Calculated properties

orthorhombic SrRa3Po4 in Cmmm; r²SCAN+rVV10; Po 6p orbital occupancy per atom: 5.4; mean energy of the filled polonium 6p states measured from the valence band edge: -1.00 eV
monoclinic C8H5ClO3 in P2_1/c; r²SCAN+rVV10; C 2p orbital occupancy per atom: 2.6; mean energy of the filled carbon 2p states measured from the valence band edge: -5.45 eV; H 1s orbital occupancy per atom: 0.7; mean energy of the filled hydrogen 1s states measured from the valence band edge: -6.44 eV; O 2p orbital occupancy per atom: 4.6; mean energy of the filled oxygen 2p states measured from the valence band edge: -4.13 eV
cubic Be3Cd4Si3O12S in P-43n; r²SCAN; S 3p orbital occupancy per atom: 5.2; mean energy of the filled sulfur 3p states measured from the valence band edge: -1.11 eV
rhombohedral Ba2SeS in R3m; r²SCAN+rVV10; Ba 5p orbital occupancy per atom: 6.0; mean energy of the filled barium 5p states measured from the valence band edge: -12.04 eV; Se 4p orbital occupancy per atom: 5.5; mean energy of the filled selenium 4p states measured from the valence band edge: -0.71 eV; S 3p orbital occupancy per atom: 5.5; mean energy of the filled sulfur 3p states measured from the valence band edge: -1.23 eV
tetragonal Ga4ZnCo5 in P4/mmm; r²SCAN; Ga 4p orbital occupancy per atom: 2.4; occupied Ga 4p band center relative to the Fermi level: -4.62 eV
LaMg2Pd2 in I4/mmm; r²SCAN; La 5d orbital occupancy per atom: 2.1; occupied La 5d band center relative to the Fermi level: -2.24 eV; La 4f orbital occupancy per atom: 0.2; occupied La 4f band center relative to the Fermi level: -2.07 eV; Pd 4d orbital occupancy per atom: 9.5; occupied Pd 4d band center relative to the Fermi level: -3.26 eV
tetragonal NiMn2Cr in P4/mmm; r²SCAN; Cr 3d orbital occupancy per atom: 5.1; occupied Cr 3d band center relative to the Fermi level: -2.81 eV; Mn 3d orbital occupancy per atom: 5.6; occupied Mn 3d band center relative to the Fermi level: -3.35 eV; Ni 3d orbital occupancy per atom: 8.8; occupied Ni 3d band center relative to the Fermi level: -2.75 eV
hexagonal ZnCo3Sc2 in P6_3/mmc; r²SCAN; Sc 3d orbital occupancy per atom: 2.0; occupied Sc 3d band center relative to the Fermi level: -2.06 eV; Co 3d orbital occupancy per atom: 7.8; occupied Co 3d band center relative to the Fermi level: -2.58 eV; Zn 3d orbital occupancy per atom: 9.9; occupied Zn 3d band center relative to the Fermi level: -7.51 eV
K2Si4O9 in P-1; r²SCAN; K 3p orbital occupancy per atom: 6.0; mean energy of the filled potassium 3p states measured from the valence band edge: -11.00 eV; Si 3p orbital occupancy per atom: 0.9; mean energy of the filled silicon 3p states measured from the valence band edge: -5.10 eV; O 2p orbital occupancy per atom: 5.2; mean energy of the filled oxygen 2p states measured from the valence band edge: -3.07 eV
C32H36Al2Cl2CrN2S2 in P-1; r²SCAN+rVV10; N 2p orbital occupancy per atom: 3.9; mean energy of the filled nitrogen 2p states measured from the valence band edge: -5.22 eV; H 1s orbital occupancy per atom: 0.7; mean energy of the filled hydrogen 1s states measured from the valence band edge: -5.55 eV; Cr 3d orbital occupancy per atom: 4.5; mean energy of the filled chromium 3d states measured from the valence band edge: -1.18 eV
orthorhombic NiFe5 in Cmmm; r²SCAN; Fe 3d orbital occupancy per atom: 6.7; occupied Fe 3d band center relative to the Fermi level: -2.70 eV; Ni 3d orbital occupancy per atom: 8.7; occupied Ni 3d band center relative to the Fermi level: -3.03 eV
tetragonal IrSrGe2Si in I4mm; r²SCAN; Si 3p orbital occupancy per atom: 2.8; occupied Si 3p band center relative to the Fermi level: -3.32 eV
rhombohedral RhThH6 in R-3m; r²SCAN; Th 6d orbital occupancy per atom: 2.3; occupied Th 6d band center relative to the Fermi level: -5.41 eV; Th 5f orbital occupancy per atom: 0.6; occupied Th 5f band center relative to the Fermi level: -3.36 eV; Rh 4d orbital occupancy per atom: 8.2; occupied Rh 4d band center relative to the Fermi level: -4.64 eV
CaCuSn3 in Cmmm; r²SCAN; Cu 3d orbital occupancy per atom: 9.7; occupied Cu 3d band center relative to the Fermi level: -3.87 eV; Sn 5s orbital occupancy per atom: 1.5; occupied Sn 5s band center relative to the Fermi level: -7.68 eV; Sn 5p orbital occupancy per atom: 3.0; occupied Sn 5p band center relative to the Fermi level: -3.08 eV
orthorhombic lithium superoxide (LiO2) in Immm; r²SCAN; O 2p orbital occupancy per atom: 4.2; occupied O 2p band center relative to the Fermi level: -4.74 eV
orthorhombic GaNi2La6 in Immm; r²SCAN; Ga 4s orbital occupancy per atom: 1.2; occupied Ga 4s band center relative to the Fermi level: -6.00 eV; Ga 4p orbital occupancy per atom: 2.1; occupied Ga 4p band center relative to the Fermi level: -1.46 eV
monoclinic Tl3K2Cl5 in C2/m; r²SCAN+rVV10; K 3p orbital occupancy per atom: 6.0; mean energy of the filled potassium 3p states measured from the valence band edge: -12.00 eV; Tl 6s orbital occupancy per atom: 1.9; mean energy of the filled thallium 6s states measured from the valence band edge: -3.35 eV; Tl 6p orbital occupancy per atom: 0.8; Cl 3p orbital occupancy per atom: 5.6
monoclinic MgBa2Cl6 in P2_1/c; r²SCAN+rVV10; Ba 5p orbital occupancy per atom: 6.0; mean energy of the filled barium 5p states measured from the valence band edge: -10.44 eV; Cl 3p orbital occupancy per atom: 5.8; mean energy of the filled chlorine 3p states measured from the valence band edge: -1.19 eV
double perovskite IrCeSr2O6; r²SCAN; O 2p orbital occupancy per atom: 4.9; occupied O 2p band center relative to the Fermi level: -3.85 eV
triclinic C12H12Cl3FN4O3S in P1; r²SCAN+rVV10; F 2p orbital occupancy per atom: 5.3; mean energy of the filled fluorine 2p states measured from the valence band edge: -4.99 eV
Cu4GeP10 in R3m; r²SCAN; P 3p orbital occupancy per atom: 3.6; mean energy of the filled phosphorus 3p states measured from the valence band edge: -4.56 eV
monoclinic Ir8Ca4P7 in P2_1/m; r²SCAN; Ir 5d orbital occupancy per atom: 8.0; occupied Ir 5d band center relative to the Fermi level: -3.60 eV; P 3p orbital occupancy per atom: 3.7; occupied P 3p band center relative to the Fermi level: -5.21 eV
monoclinic RhCa2K3O6 in C2/m; r²SCAN; K 3p orbital occupancy per atom: 5.9; mean energy of the filled potassium 3p states measured from the valence band edge: -13.34 eV; Rh 4d orbital occupancy per atom: 6.7; mean energy of the filled rhodium 4d states measured from the valence band edge: -4.06 eV; O 2p orbital occupancy per atom: 5.1; mean energy of the filled oxygen 2p states measured from the valence band edge: -2.32 eV
trigonal Ni2AgS3 in P-3m1; r²SCAN; Ag 4d orbital occupancy per atom: 9.8; occupied Ag 4d band center relative to the Fermi level: -3.67 eV; Ni 3d orbital occupancy per atom: 8.6; occupied Ni 3d band center relative to the Fermi level: -2.08 eV; S 3p orbital occupancy per atom: 4.6; occupied S 3p band center relative to the Fermi level: -3.68 eV
monoclinic HgCdC2O6 in C2/c; r²SCAN; Hg 5d orbital occupancy per atom: 9.9; mean energy of the filled mercury 5d states measured from the valence band edge: -4.86 eV; Cd 4d orbital occupancy per atom: 10; mean energy of the filled cadmium 4d states measured from the valence band edge: -6.63 eV; C 2p orbital occupancy per atom: 1.4; mean energy of the filled carbon 2p states measured from the valence band edge: -6.40 eV
tetragonal PtFeO4 in I4_1md; r²SCAN+U; Fe 3d orbital occupancy per atom: 5.6; occupied Fe 3d band center relative to the Fermi level: -5.73 eV; Pt 5d orbital occupancy per atom: 7.3; occupied Pt 5d band center relative to the Fermi level: -4.50 eV; O 2p orbital occupancy per atom: 4.9; occupied O 2p band center relative to the Fermi level: -3.53 eV
KMnCrF6 in P-31c; r²SCAN+U; K 3p orbital occupancy per atom: 6.0; mean energy of the filled potassium 3p states measured from the valence band edge: -11.40 eV; Mn 3d orbital occupancy per atom: 5.1; mean energy of the filled manganese 3d states measured from the valence band edge: -1.62 eV; Cr 3d orbital occupancy per atom: 3.9; mean energy of the filled chromium 3d states measured from the valence band edge: -2.51 eV
rhombohedral thallium indium disulfide (TlInS2) in R-3m; r²SCAN; S 3p orbital occupancy per atom: 4.7; mean energy of the filled sulfur 3p states measured from the valence band edge: -2.62 eV
hexagonal gallium sesquisulfide in P6_1; r²SCAN; Ga 4s orbital occupancy per atom: 1.0; mean energy of the filled gallium 4s states measured from the valence band edge: -7.78 eV; Ga 4p orbital occupancy per atom: 1.6; S 3p orbital occupancy per atom: 4.6; mean energy of the filled sulfur 3p states measured from the valence band edge: -2.80 eV
monoclinic Al3Ag7 in Pm; r²SCAN; Ag 4d orbital occupancy per atom: 9.8; occupied Ag 4d band center relative to the Fermi level: -5.33 eV; Al 3p orbital occupancy per atom: 2.5; occupied Al 3p band center relative to the Fermi level: -3.85 eV
Li7NpO6 in R3; r²SCAN+U; Np 6d orbital occupancy per atom: 1.7; mean energy of the filled neptunium 6d states measured from the valence band edge: -3.98 eV; Np 5f orbital occupancy per atom: 3.6; mean energy of the filled neptunium 5f states measured from the valence band edge: -1.61 eV; O 2p orbital occupancy per atom: 5.1; mean energy of the filled oxygen 2p states measured from the valence band edge: -2.87 eV
rhombohedral PaIn3Y3Se8 in R-3m; r²SCAN+rVV10; Y 4d orbital occupancy per atom: 1.8; In 5s orbital occupancy per atom: 1.9; mean energy of the filled indium 5s states measured from the valence band edge: -3.69 eV; In 5p orbital occupancy per atom: 0.9; Pa 6d orbital occupancy per atom: 2.4; Pa 5f orbital occupancy per atom: 1.8